{"compound": "Ir₆Ga₃Sn₂B₂", "space_group": "P6̄2m", "method": "r2SCAN meta-GGA", "absorptive part of the interband relative permittivity at 3 eV": 10, "absorptive part of the interband relative permittivity at 5 eV": 10}
{"compound": "Mn₃Ni", "space_group": "P6₃/mmc", "method": "r2SCAN meta-GGA", "absorptive part of the interband relative permittivity at 3 eV": 18, "absorptive part of the interband relative permittivity at 5 eV": 7.7}
{"compound": "NaAg₂Cl₄", "space_group": "Imma", "method": "r2SCAN+rVV10", "absorptive part of the interband relative permittivity at 0.5 eV": 8.8, "absorptive part of the interband relative permittivity at 0.75 eV": 6.8, "absorptive part of the interband relative permittivity at 1 eV": 2.2, "absorptive part of the interband relative permittivity at 1.25 eV": 2.0, "absorptive part of the interband relative permittivity at 1.5 eV": 2.1, "absorptive part of the interband relative permittivity at 2 eV": 1.0}
{"compound": "TiVSi", "space_group": "Pnma", "method": "r2SCAN meta-GGA", "absorptive part of the interband relative permittivity at 0.5 eV": 58, "absorptive part of the interband relative permittivity at 0.75 eV": 38, "absorptive part of the interband relative permittivity at 1 eV": 30, "absorptive part of the interband relative permittivity at 1.25 eV": 29, "absorptive part of the interband relative permittivity at 1.5 eV": 26, "absorptive part of the interband relative permittivity at 2 eV": 20}
{"compound": "CaSc₄Zn₅", "space_group": "P4/mmm", "method": "r2SCAN meta-GGA", "absorptive part of the interband relative permittivity at 0.5 eV": 37, "absorptive part of the interband relative permittivity at 0.75 eV": 19, "absorptive part of the interband relative permittivity at 1 eV": 14, "absorptive part of the interband relative permittivity at 1.25 eV": 15, "absorptive part of the interband relative permittivity at 1.5 eV": 19, "absorptive part of the interband relative permittivity at 2 eV": 15}
{"compound": "Au₂SiSb", "space_group": "R3̄m", "method": "r2SCAN meta-GGA", "absorptive part of the interband relative permittivity at 0.5 eV": 63, "absorptive part of the interband relative permittivity at 0.75 eV": 63, "absorptive part of the interband relative permittivity at 1 eV": 68, "absorptive part of the interband relative permittivity at 1.25 eV": 54, "absorptive part of the interband relative permittivity at 1.5 eV": 37, "absorptive part of the interband relative permittivity at 2 eV": 24}
{"compound": "ordered Mg₀.₅Zn₀.₅In", "space_group": "P4/mmm", "method": "r2SCAN meta-GGA", "absorptive part of the interband relative permittivity at 3 eV": 5.2, "absorptive part of the interband relative permittivity at 5 eV": 1.1}
{"compound": "Ti₂NbMo", "space_group": "Cmcm", "method": "r2SCAN meta-GGA", "absorptive part of the interband relative permittivity at 0.5 eV": 103, "absorptive part of the interband relative permittivity at 0.75 eV": 60, "absorptive part of the interband relative permittivity at 1 eV": 49, "absorptive part of the interband relative permittivity at 1.25 eV": 44, "absorptive part of the interband relative permittivity at 1.5 eV": 31, "absorptive part of the interband relative permittivity at 2 eV": 20}
{"compound": "SrCaPd4Ge2", "space_group": "P-6m2", "method": "r2SCAN meta-GGA", "absorptive part of the interband relative permittivity at 3 eV": 5.0, "absorptive part of the interband relative permittivity at 5 eV": 5.7}
{"compound": "Ta₄BC", "space_group": "P2/m", "method": "r2SCAN meta-GGA", "absorptive part of the interband relative permittivity at 3 eV": 17, "absorptive part of the interband relative permittivity at 5 eV": 11}
{"compound": "Hf₂Zn₃Ga", "space_group": "Fmmm", "method": "r2SCAN meta-GGA", "absorptive part of the interband relative permittivity at 3 eV": 12, "absorptive part of the interband relative permittivity at 5 eV": 13}
{"compound": "V₃Cr₂Rh", "space_group": "P4/mmm", "method": "r2SCAN meta-GGA", "absorptive part of the interband relative permittivity at 0.5 eV": 77, "absorptive part of the interband relative permittivity at 0.75 eV": 48, "absorptive part of the interband relative permittivity at 1 eV": 40, "absorptive part of the interband relative permittivity at 1.25 eV": 34, "absorptive part of the interband relative permittivity at 1.5 eV": 30, "absorptive part of the interband relative permittivity at 2 eV": 32}
{"compound": "RhCu₃Al₄", "space_group": "P4/mmm", "method": "r2SCAN meta-GGA", "absorptive part of the interband relative permittivity at 3 eV": 15, "absorptive part of the interband relative permittivity at 5 eV": 6.9}
{"compound": "CaPd3", "space_group": "R-3m", "method": "r2SCAN meta-GGA", "absorptive part of the interband relative permittivity at 3 eV": 9.1, "absorptive part of the interband relative permittivity at 5 eV": 5.0}
{"compound": "Zn8GaAl6", "space_group": "P-3", "method": "r2SCAN meta-GGA", "absorptive part of the interband relative permittivity at 0.5 eV": 184, "absorptive part of the interband relative permittivity at 0.75 eV": 138, "absorptive part of the interband relative permittivity at 1 eV": 118, "absorptive part of the interband relative permittivity at 1.25 eV": 90, "absorptive part of the interband relative permittivity at 1.5 eV": 55, "absorptive part of the interband relative permittivity at 2 eV": 25}
{"compound": "Ba2RhAu", "space_group": "Amm2", "method": "r2SCAN meta-GGA", "absorptive part of the interband relative permittivity at 3 eV": 9.5, "absorptive part of the interband relative permittivity at 5 eV": 4.1}
{"compound": "CaAu₈Zn₂", "space_group": "C2/m", "method": "r2SCAN meta-GGA", "absorptive part of the interband relative permittivity at 0.5 eV": 87, "absorptive part of the interband relative permittivity at 0.75 eV": 78, "absorptive part of the interband relative permittivity at 1 eV": 53, "absorptive part of the interband relative permittivity at 1.25 eV": 35, "absorptive part of the interband relative permittivity at 1.5 eV": 27, "absorptive part of the interband relative permittivity at 2 eV": 18}
{"compound": "Y₄AuAsTe₂", "space_group": "P2/m", "method": "r2SCAN+rVV10", "absorptive part of the interband relative permittivity at 3 eV": 8.7, "absorptive part of the interband relative permittivity at 5 eV": 8.9}
{"compound": "Ti2Co2Pt", "space_group": "P4/mbm", "method": "r2SCAN meta-GGA", "absorptive part of the interband relative permittivity at 3 eV": 26, "absorptive part of the interband relative permittivity at 5 eV": 9.2}
{"compound": "HfMoN₂", "space_group": "Pnma", "method": "r2SCAN meta-GGA", "absorptive part of the interband relative permittivity at 3 eV": 14, "absorptive part of the interband relative permittivity at 5 eV": 7.3}
{"compound": "SrCa₅Mg₆", "space_group": "Cmmm", "method": "r2SCAN meta-GGA", "absorptive part of the interband relative permittivity at 0.5 eV": 14, "absorptive part of the interband relative permittivity at 0.75 eV": 5.3, "absorptive part of the interband relative permittivity at 1 eV": 11, "absorptive part of the interband relative permittivity at 1.25 eV": 11, "absorptive part of the interband relative permittivity at 1.5 eV": 8.1, "absorptive part of the interband relative permittivity at 2 eV": 9.3}
{"compound": "L12 Pd3Au", "space_group": "Pm-3m", "method": "r2SCAN meta-GGA", "absorptive part of the interband relative permittivity at 3 eV": 9.3, "absorptive part of the interband relative permittivity at 5 eV": 4.7}
{"compound": "Zr₂RuPt₅", "space_group": "Pbam", "method": "r2SCAN meta-GGA", "absorptive part of the interband relative permittivity at 0.5 eV": 40, "absorptive part of the interband relative permittivity at 0.75 eV": 36, "absorptive part of the interband relative permittivity at 1 eV": 26, "absorptive part of the interband relative permittivity at 1.25 eV": 19, "absorptive part of the interband relative permittivity at 1.5 eV": 23, "absorptive part of the interband relative permittivity at 2 eV": 26}
{"compound": "DyNi₂P₂", "space_group": "I4/mmm", "method": "r2SCAN meta-GGA", "absorptive part of the interband relative permittivity at 0.5 eV": 16, "absorptive part of the interband relative permittivity at 0.75 eV": 26, "absorptive part of the interband relative permittivity at 1 eV": 31, "absorptive part of the interband relative permittivity at 1.25 eV": 30, "absorptive part of the interband relative permittivity at 1.5 eV": 19, "absorptive part of the interband relative permittivity at 2 eV": 13}